{"formula": "Tl2Ga2Se3Te", "sg": "No. 156", "xc": "PET-OMAD-S+D3(BJ) (machine-learned potential)", "formation energy [eV/atom]": -0.2}